First-principles data

gaseous GeEt, name: ethylgermanium
functional: binary-encounter-Bethe (BEB) theory on Hartree-Fock orbitals with an ωB97M-V threshold
remark: not checked against measurements
peak total electron-impact ionisation cross-section: 10.0 Å²
incident electron energy at maximum ionization cross section: 60 eV

wurtzite AlN in P63mc, P on Al's site, charge +1, spin 1/2, about Cs symmetry, nucleus: P with 4 N at 1.75 to 1.84 Å, part of the defect and with the most spin
functional: DD-PBE0 on HSE06 geometries
remark: this charge is never the stable one
net unpaired spin inside the atomic Voronoi polyhedron: 0.368 electrons